Task: estimate the HSE06 hybrid DFT result for substitutional fluorine on the oxygen site paired with substitutional lanthanum on the aluminum site in α-aluminum oxide (charge 0, spin 1/2, about C1 symmetry, nucleus: F with 1 Al at 1.75 Å and 1 La at 2.22 Å, part of the defect, 2.72 Å from the atom with the most spin) (remark: this charge is never the stable one).
Answer: Voronoi spin population of the atom 0.126 electrons, atomic s spin population ρs (PAW sphere) 0.006 electrons and spin-up minus spin-down p occupation in the atom's PAW sphere 0.040 electrons

Task: estimate the PBEsol on HSE06 geometries result for substitutional manganese on the gallium site paired with substitutional tin on the gallium site in wurtzite gallium nitride [P63mc] (charge 0, spin 5/2, about C1 symmetry, nucleus: Ga with 4 N at 1.91 to 1.96 Å, 3.19 Å from the atom with the most spin) (remark: the isotropic part lacks core polarization).
Answer: gallium-69 contact hyperfine constant 12.0 MHz and dipolar hyperfine coupling T(⁶⁹Ga) (A∥ = A_iso + 2T) 0.66 MHz